Relaxed structures from a DFT study of these cases:
- an O vacancy with added S near the interface of Al2O3 on As-terminated In0.5Ga0.5As(001)
- an O vacancy near the interface of Al2O3 on As-terminated In0.5Ga0.5As(001)

They can include metastable forms and reference structures, such as a clean host or a free molecule. Learned potentials proposed many of the starting structures, and made any amorphous part.

A periodic cell (Al58As56Ga24H4In24O80S), relaxed in r2SCAN:
247
Lattice="11.849 0 0 0 11.7451 0 -0.5169 -0.4714 31.2563" pbc="T T T"
As 0.923 0.741 0.222
As 7.941 2.071 0.246
As 4.136 4.716 0.214
As 8.113 7.746 0.261
As 10.654 4.855 0.412
H 5.246 5.74 0.399
As 0.678 6.52 0.511
As 3.465 9.361 0.641
As 9.597 9.706 0.642
In 11.804 2.767 1.563
In 5.789 8.729 1.562
Ga 2.646 11.48 1.604
In 5.721 2.952 1.694
Ga 8.521 0.013 1.751
Ga 2.627 5.727 1.914
Ga 9.003 5.955 1.866
In 11.689 8.629 1.895
As 4.101 1.317 3.013
As 10.084 1.401 3.109
As 7.388 4.432 3.115
As 4.185 7.205 3.189
As 7.25 10.187 3.211
As 1.417 4.126 3.299
As 1.395 10.152 3.309
As 10.134 7.301 3.52
In 5.655 -0.062 4.642
Ga 8.691 2.848 4.577
Ga 2.847 2.739 4.678
In 5.718 5.735 4.698
Ga 2.809 8.658 4.679
In 11.588 11.641 4.673
In 11.721 5.659 4.779
Ga 8.65 8.771 4.77
As 1.419 1.316 6.13
As 7.32 1.385 6.077
As 4.125 10.174 6.144
As 4.166 4.222 6.163
As 10.021 4.248 6.158
As 1.453 7.205 6.166
As 7.283 7.252 6.163
As 10.035 10.204 6.203
Ga 8.666 -0.062 7.6
In 5.763 2.795 7.645
In 11.674 2.8 7.601
Ga 2.794 5.723 7.599
Ga 8.672 5.777 7.596
In 5.716 8.729 7.649
In 11.664 8.679 7.613
Ga 2.759 11.61 7.623
As 4.138 1.332 9.094
As 10.052 1.358 9.066
As 1.405 4.297 9.065
As 7.324 4.322 9.088
As 4.127 7.201 9.064
As 10.034 7.231 9.077
As 1.403 10.152 9.091
As 7.328 10.215 9.086
In 11.647 -0.11 10.54
Ga 2.777 2.836 10.524
Ga 8.711 2.851 10.51
In 11.614 5.731 10.536
Ga 2.759 8.644 10.53
In 5.748 -0.098 10.603
In 5.706 5.771 10.572
Ga 8.687 8.74 10.55
As 1.376 1.413 11.972
As 7.357 1.447 12.014
As 10.056 4.242 12.035
As 4.128 4.277 12.044
As 1.347 7.204 11.988
As 7.302 7.265 12.005
As 4.167 10.08 11.971
As 10.07 10.194 12.038
Ga 2.78 -0.129 13.28
Ga 8.653 5.75 13.403
Ga 8.754 0.02 13.465
Ga 2.67 5.713 13.451
In -0.202 8.681 13.508
In -0.185 2.82 13.572
In 5.789 2.883 13.56
In 5.745 8.691 13.581
As 4.114 1.281 14.761
As 1.404 10.298 14.803
As 3.973 7.194 14.901
As 9.966 7.165 14.885
As 7.413 10.315 14.877
As 10.115 1.381 15.132
As 1.39 4.274 15.078
As 7.312 4.472 15.06
In 5.633 -0.128 16.339
Ga 8.766 8.814 16.314
Ga 2.839 8.937 16.273
Ga 2.728 2.534 16.377
In -0.252 5.824 16.446
Ga 8.714 2.99 16.464
In 5.457 5.767 16.529
In -0.119 -0.202 16.611
As 0.765 8.023 17.495
As 6.536 8.047 17.478
H 8.414 0.386 17.726
As 7.316 1.434 17.749
As 4.477 3.557 17.674
As 2.101 0.584 17.762
As 10.629 9.485 17.928
As 4.674 9.701 17.857
As 10.151 4.503 18.21
H 1.086 7.71 18.944
S 6.835 5.311 19.267
Al 3.016 3.927 19.451
O 9.603 -0.228 19.736
O 1.423 4.653 19.777
Al 6.955 7.876 19.849
Al -0.119 3.713 19.867
O 0.01 1.933 19.974
Al 8.881 5.681 19.987
Al 1.588 1.03 20.074
Al 7.45 1.766 20.175
O 6.96 9.616 20.184
O 4.446 0.304 20.377
O 8.757 7.457 20.419
Al 10.399 1.06 20.5
O 9.128 2.347 20.522
Al 8.331 10.69 20.511
O 2.745 2.474 20.642
O 3.789 5.114 20.627
Al 5.611 10.803 20.587
O 6.045 2.711 20.762
O 7.105 0.173 20.906
Al 4.459 1.904 20.853
Al 5.431 5.682 20.911
Al 2.123 5.819 21.061
O 5.533 7.45 21.055
O 1.155 -0.134 21.286
O 2.663 7.497 21.412
O 11.171 3.838 21.595
O 8.831 4.987 21.65
O 0.384 6.393 21.598
Al 9.846 8.264 21.676
O -0.3 8.893 21.848
O 9.131 9.887 21.876
Al 9.351 3.316 22.029
Al 4.197 8.274 21.995
O 4.775 9.986 22.008
O 10.497 0.748 22.282
O 6.274 5.113 22.411
Al 1.096 7.853 22.386
Al 0.664 10.399 22.377
O 4.384 2.656 22.549
Al 6.18 3.307 22.476
O 1.961 4.767 22.543
Al 0.164 4.997 22.636
O 7.809 2.561 22.658
Al 2.701 3.218 22.807
Al 7.95 5.904 22.936
O 9.303 7.183 23.002
O 1.94 9.389 23.038
Al 9.745 10.867 23.215
O 1.25 2.393 23.339
Al 11.416 1.838 23.353
Al 4.81 10.956 23.567
O 5.897 0.745 23.724
O 10.113 3.001 23.69
O 4.134 7.693 23.704
O 11.419 10.736 23.818
O 8.479 0.028 24.012
Al 7.476 1.482 24.021
O 3.547 0.49 24.12
O 1.253 7.284 24.083
O 7.107 7.069 24.224
O 6.123 3.135 24.323
O 11.438 5.176 24.326
Al 4.636 1.924 24.441
O 8.319 4.855 24.402
O 6.154 10.011 24.375
O 9.075 9.448 24.534
Al 8.821 7.728 24.636
Al 2.598 8.552 24.557
O 3.219 3.291 24.65
Al 5.415 7.173 24.789
O 3.784 9.944 24.845
Al 9.962 4.292 24.917
O -0.051 1.391 25.041
Al 7.733 10.454 24.971
Al 6.69 4.607 25.121
Al 1.516 2.37 25.239
O 5.131 5.468 25.272
Al 0.829 6.075 25.319
Al -0.132 -0.305 25.41
Al 3.03 -0.321 25.671
O 7.903 1.649 25.816
Al 3.618 4.607 25.827
O 2.485 5.884 25.944
O 1.361 10.72 25.931
O 9.573 6.961 25.968
Al 5.335 9.836 25.992
O 2.463 1.278 26.29
O 4.946 1.948 26.266
O 0.97 3.67 26.257
O 5.344 8.078 26.319
O 2.25 8.419 26.319
O 10.31 0.007 26.489
O 9.861 3.444 26.46
Al 9.538 1.648 26.605
O 7.123 10.245 26.604
Al 6.56 2.306 26.776
O 6.822 4.07 26.767
O 0.307 6.696 26.9
O 4.423 11.091 26.88
Al 10.598 7.528 27.25
O 11.155 9.228 27.269
Al 1.148 9.535 27.34
Al 3.504 2.017 27.544
O 3.522 3.838 27.462
Al 2.152 6.963 27.48
Al 1.103 3.643 27.993
Al 10.629 10.797 28
Al 5.215 7.601 28.053
O 3.844 6.506 28.248
Al 9.696 3.688 28.313
Al 7.697 10 28.27
O 9.388 1.91 28.378
O 6.906 2 28.439
Al 6.762 4.827 28.361
O 6.597 6.563 28.43
O 8.414 8.446 28.376
O 0.471 11.112 28.372
O 1.858 2.116 28.621
Al 4.756 11.198 28.648
O 11.355 4.084 28.702
O 1.685 5.279 28.708
O 1.78 8.426 28.661
O 9.056 11.094 28.736
O 8.47 4.893 28.771
O 10.351 6.737 28.841
O 4.707 9.139 28.787
O 4.459 1.319 28.905
Al 3.624 4.875 28.987
O 6.55 11.152 29.021
Al 8.448 6.842 29.104
Al 8.009 0.788 29.22
O 5.43 4.078 29.228
O 2.977 11.021 29.179
Al 1.554 0.443 29.35
Al -0.086 5.712 29.374
Al 3.062 9.26 29.588
Al 5.674 2.334 29.711
H 9.512 9.432 30.471

A periodic cell (Al58As56Ga24H4In24O80S), relaxed in HSE06:
247
Lattice="11.849 0 0 0 11.7451 0 -0.5169 -0.4714 31.2563" pbc="T T T"
As 0.926 0.739 0.22
As 7.95 2.073 0.24
As 4.157 4.723 0.208
As 8.119 7.75 0.27
As 10.666 4.851 0.401
H 5.26 5.753 0.391
As 0.675 6.515 0.5
As 3.46 9.346 0.642
As 9.598 9.698 0.647
In 11.815 2.768 1.556
In 5.792 8.736 1.554
Ga 2.658 11.481 1.596
Ga 8.527 0.013 1.748
In 5.722 2.952 1.683
Ga 2.634 5.733 1.898
Ga 9.011 5.947 1.859
In 11.696 8.625 1.882
As 4.114 1.318 3.008
As 10.095 1.402 3.1
As 7.389 4.425 3.104
As 4.197 7.208 3.177
As 7.25 10.189 3.203
As 1.419 4.133 3.287
As 1.397 10.15 3.295
As 10.146 7.299 3.508
In 5.662 -0.062 4.638
Ga 8.699 2.848 4.571
Ga 2.851 2.742 4.67
In 5.725 5.736 4.684
Ga 2.813 8.659 4.67
In 11.596 11.639 4.661
In 11.728 5.662 4.771
Ga 8.657 8.771 4.76
As 1.419 1.318 6.121
As 7.323 1.386 6.072
As 4.133 10.176 6.137
As 4.176 4.227 6.152
As 10.032 4.251 6.152
As 1.454 7.208 6.16
As 7.285 7.252 6.154
As 10.046 10.205 6.193
Ga 8.673 -0.061 7.595
In 5.769 2.8 7.637
In 11.679 2.802 7.595
Ga 2.8 5.727 7.594
Ga 8.679 5.779 7.591
In 5.722 8.73 7.64
In 11.669 8.683 7.606
Ga 2.764 11.615 7.619
As 4.148 1.338 9.089
As 10.063 1.361 9.062
As 1.406 4.299 9.06
As 7.325 4.324 9.083
As 4.137 7.206 9.059
As 10.044 7.236 9.073
As 1.403 10.156 9.087
As 7.33 10.215 9.079
In 11.653 -0.106 10.539
Ga 2.783 2.842 10.522
Ga 8.716 2.853 10.508
In 11.621 5.737 10.531
Ga 2.765 8.649 10.527
Ga 8.694 8.744 10.548
In 5.755 -0.093 10.594
In 5.712 5.774 10.567
As 1.378 1.418 11.971
As 7.357 1.447 12.012
As 10.066 4.249 12.03
As 4.138 4.283 12.044
As 1.35 7.208 11.987
As 7.302 7.268 12.002
As 4.178 10.088 11.968
As 10.08 10.198 12.037
Ga 2.789 -0.121 13.279
Ga 8.656 5.752 13.4
Ga 8.759 0.023 13.467
Ga 2.677 5.72 13.454
In -0.195 8.686 13.507
In -0.18 2.827 13.57
In 5.794 2.885 13.557
In 5.749 8.697 13.576
As 4.122 1.291 14.767
As 1.412 10.302 14.801
As 3.983 7.207 14.903
As 9.974 7.169 14.881
As 7.407 10.318 14.878
As 10.123 1.39 15.131
As 1.389 4.282 15.081
As 7.31 4.474 15.059
In 5.635 -0.12 16.34
Ga 8.771 8.819 16.305
Ga 2.843 8.947 16.28
Ga 2.733 2.549 16.383
In -0.252 5.833 16.447
Ga 8.72 2.999 16.468
In 5.457 5.773 16.522
In -0.104 -0.189 16.595
As 0.754 8.039 17.482
As 6.534 8.049 17.477
H 8.429 0.388 17.721
As 7.326 1.431 17.746
As 4.497 3.56 17.681
As 2.116 0.582 17.759
As 10.637 9.505 17.904
As 4.691 9.704 17.854
As 10.157 4.503 18.213
H 1.072 7.727 18.93
S 6.836 5.321 19.27
Al 3.023 3.916 19.46
O 9.596 -0.232 19.741
O 1.43 4.638 19.784
Al -0.113 3.7 19.874
Al 6.951 7.866 19.851
O 0.011 1.92 19.977
Al 8.882 5.678 19.994
Al 1.586 1.012 20.077
Al 7.455 1.754 20.174
O 6.959 9.605 20.194
O 4.446 0.291 20.383
O 8.761 7.452 20.421
Al 10.398 1.05 20.505
O 9.13 2.339 20.525
Al 8.327 10.683 20.514
O 3.793 5.103 20.635
Al 5.609 10.791 20.589
O 2.753 2.463 20.658
O 6.051 2.699 20.763
O 7.099 0.162 20.898
Al 4.468 1.89 20.856
Al 5.434 5.674 20.917
Al 2.129 5.805 21.071
O 5.53 7.44 21.062
O 1.139 -0.155 21.28
O 2.665 7.485 21.417
O 11.178 3.826 21.598
O 0.395 6.373 21.605
O 8.836 4.976 21.653
Al 9.834 8.259 21.685
O -0.308 8.869 21.857
O 9.134 9.886 21.877
Al 9.355 3.305 22.031
Al 4.195 8.265 22
O 4.772 9.977 22.012
O 10.497 0.742 22.286
O 6.28 5.099 22.414
Al 1.096 7.835 22.39
Al 0.65 10.38 22.375
Al 6.188 3.293 22.476
O 1.97 4.75 22.545
O 4.396 2.641 22.551
Al 0.177 4.977 22.642
O 7.814 2.548 22.66
Al 2.709 3.199 22.79
Al 7.952 5.886 22.939
O 9.28 7.179 23.003
O 1.928 9.376 23.036
Al 9.738 10.86 23.222
Al 11.425 1.832 23.345
O 1.256 2.386 23.33
Al 4.808 10.947 23.572
O 5.9 0.734 23.735
O 10.121 2.991 23.686
O 4.131 7.689 23.708
O 11.411 10.727 23.82
O 8.474 0.019 24.02
Al 7.475 1.477 24.027
O 3.555 0.48 24.122
O 1.256 7.269 24.083
O 7.098 7.035 24.245
O 6.132 3.126 24.325
O 11.444 5.164 24.33
Al 4.639 1.914 24.443
O 8.327 4.843 24.403
O 6.143 9.999 24.378
O 9.054 9.437 24.526
O 3.223 3.279 24.641
Al 8.808 7.718 24.639
Al 2.592 8.543 24.554
Al 5.404 7.159 24.796
O 3.777 9.936 24.845
Al 9.968 4.274 24.914
O -0.032 1.382 25.025
Al 7.719 10.445 24.967
Al 6.688 4.612 25.11
Al 1.529 2.363 25.227
O 5.119 5.453 25.266
Al 0.831 6.069 25.324
Al -0.125 -0.304 25.407
Al 3.032 -0.327 25.67
O 7.904 1.647 25.818
Al 3.606 4.593 25.823
O 2.484 5.879 25.948
O 1.362 10.718 25.934
O 9.577 6.974 25.967
Al 5.328 9.823 25.993
O 0.989 3.661 26.248
O 2.471 1.272 26.283
O 4.947 1.95 26.264
O 5.336 8.066 26.321
O 2.236 8.413 26.311
O 10.327 0.021 26.492
O 9.865 3.434 26.459
Al 9.532 1.647 26.613
O 7.116 10.23 26.599
Al 6.56 2.316 26.765
O 6.821 4.078 26.758
O 0.308 6.69 26.906
O 4.422 11.082 26.875
Al 10.601 7.529 27.25
O 11.155 9.228 27.271
Al 1.146 9.531 27.338
Al 3.505 2.012 27.539
O 3.518 3.832 27.46
Al 2.155 6.964 27.475
Al 1.115 3.638 27.984
Al 10.636 10.801 27.996
Al 5.213 7.595 28.057
Al 9.698 3.688 28.314
O 3.841 6.504 28.251
Al 7.697 9.999 28.263
O 9.384 1.913 28.38
O 6.907 2 28.426
Al 6.763 4.826 28.356
O 6.594 6.56 28.437
O 8.406 8.446 28.387
O 0.477 11.103 28.375
O 1.863 2.107 28.614
Al 4.759 11.197 28.64
O 11.361 4.08 28.686
O 1.689 5.267 28.709
O 1.791 8.428 28.652
O 9.056 11.096 28.719
O 8.469 4.893 28.765
O 10.349 6.734 28.835
O 4.713 9.135 28.785
O 4.463 1.314 28.898
Al 3.621 4.87 28.98
O 6.553 11.152 29.012
Al 8.446 6.843 29.105
Al 8.004 0.786 29.209
O 5.432 4.073 29.219
O 2.988 11.019 29.182
Al 1.561 0.437 29.348
Al -0.084 5.706 29.357
Al 3.069 9.259 29.585
Al 5.678 2.331 29.697
H 9.495 9.437 30.474
